Computed values

Compound & Symmetry & Case & Functional & Electron work function [eV] \\
\hline
Co2TiO6 & P21/c & (10-1) surface & r2SCAN & 7.17 \\
HgLi2(22-43) surface & P6_222 & - & r2SCAN & 3.31 \\